| compound | space group | case | method | distance between the film's outermost nuclei other than H [Å] | shortest distance between two atoms other than H [Å] |
|---|---|---|---|---|---|
| diamond-cubic Ge | Fd-3m | (001) surface, 8.5 Å film, hydrogen-capped | r²SCAN | 6.982 | 2.433 |